First-principles data

Compound	Symmetry	System	Functional	Remark	Result	measured
As2 Ga3 In3 Sb4	P3m1, No. 156	neutral arsenic-on-gallium antisite defect (site 1 of 3), cell size N_atoms = 36	r2SCAN+D4	doubtful	net spin magnetization integrated over the cell 0.216 μB; highest spin magnetic moment among all atomic sites 0.028 μB	-
As1 B2 In1 P2	P3m1, No. 156	germanium-for-arsenic substitution, 1 out of 4	HSE06	-	ΔE_sub 0.35 eV	-
Pd1 Ta4	Fmmm, No. 69	(010)-oriented surface, film thickness 9.0 Å	r2SCAN	-	near-Fermi-level density of states (DOS, window half-width ≈ 0.2 eV) 0.955 states/eV per atom	-
F6 Li2 Sn1	P321, No. 150	-	r2SCAN	-	computed E_gap 6.44 eV	-
RbNa5As2	P3m1	-	r2SCAN	-	mean atomic volume 28.5 Å³ per atom	-
Hf1 Si1 Ti1	P31m, No. 157	vanadium-for-titanium substitution, 1 out of 9	PBEsol	-	near-Fermi-level density of states (DOS, window half-width ≈ 0.4 eV) 0.609 states/eV per atom	-
B4 C4 Li1 Na3	P6̄m2, No. 187	-	LAK	-	ΔEf -0.21 eV atom⁻¹	-
baddeleyite-type HfO₂	-	(110)-oriented surface, film thickness 3.6 Å	PBEsol	-	computed E_gap 3.98 eV	bulk HfO2 (monoclinic, P21/c): band gap 5.8 eV
Au2 Ba6 Pt1 Zn1	R3, No. 146	neutral vacancy on the gold sublattice (next to 6 Ba and 1 Pt), supercell size: 30 atoms, reference: pure elements	PET-OMat-S (machine-learned potential)	-	ΔEf 1.32 eV	-
Au1 Cu5	Cmmm, No. 65	(100)-oriented surface, film thickness 3.7 Å	rMS-RPBEl	doubtful	work function Φ 4.64 eV	-
NaO3Cl	P213	(001) surface, 9.9 Å film	PBEsol	-	ionization potential (IP) 6.73 eV	-
Hf2Ti2Cr3N7	R3m	C substituting for N (site 6 of 7), 14.3% C	PBEsol+DMFT	-	largest lasting magnetic moment of any d shell in the paramagnetic regime 2.170 μB; highest instantaneous on-site magnetic moment of the d electrons 2.611 μB	-
Na2CdTiO4	I-4	F substituting for O, 1 in 16	HSE06	-	computed widest DOS gap near the Fermi level EF 3.808 eV; computed highest occupied to lowest unoccupied eigenvalue gap 0.000 eV	-
H1 K1 S1	R3m, No. 160	(112̄0)-oriented surface, film thickness 9.8 Å	LDA	-	ionization potential (IP) 5.08 eV	-
Bi2 F2 O1 S1	Pmc2₁, No. 26	antimony-for-bismuth substitution (7-fold site), 1 out of 8	HSE06+D3(BJ)	-	computed widest DOS gap near the Fermi level EF 3.481 eV; computed highest occupied to lowest unoccupied eigenvalue gap 3.481 eV	-
Ge4 Nb3 Ni4 W1	Pm, No. 6	-	SevenNet-0 (machine-learned potential)	-	bulk modulus K 190 GPa	-
Al4 Mo1	P1, No. 1	cadmium-for-aluminum substitution (site 2 of 7), 1 out of 24	r2SCAN	-	near-Fermi-level density of states (DOS, window half-width ≈ 0.4 eV) 0.378 states/eV per atom	-
Ag4ZnCdGe2Se6Te2	Pm	-	r2SCAN	-	mass density 5.664 g/cc; average distance from each atom to its closest neighbor 2.491 angstrom; a 7.548 angstrom; b-axis length 8.166 angstrom; cell length c 7.573 angstrom; interaxial angle β in the conventional cell 111.3 °	-
MgMo2Si2	P4/mbm	W substituting for Mo, 1 in 12	HSE06	-	ΔE_sub 0.74 eV	-
NbMo2ReS8	Imm2	neutral S vacancy (site 4 of 4), 24-atom cell, from the pure elements	MS0	doubtful: it includes the strain energy of another functional's geometry	ΔEf 2.75 eV	-
Nb1 Ta4 V2	P2₁/m, No. 11	-	TASK	-	near-Fermi-level density of states (DOS, window half-width ≈ 0.4 eV) 1.293 states/eV per atom	-
C2 Ge1 In1 Ti4	P6̄m2, No. 187	-	vdW-DF-C09	-	near-Fermi-level density of states (DOS, window half-width ≈ 0.4 eV) 0.405 states/eV per atom	-
D4-ordered AgSbTe₂	-	-	HSE06	doubtful: it includes the strain energy of another functional's geometry	ΔEf -0.10 eV atom⁻¹	AgSbTe2 (Fm-3m): formation enthalpy -44.5 kJ/mol (298 K, EMF)
Si5 Sn1	P3m1, No. 156	boron-for-silicon substitution (site 1 of 10), 1 out of 30	r2SCAN	-	near-Fermi-level density of states (DOS, window half-width ≈ 0.4 eV) 0.064 states/eV per atom	-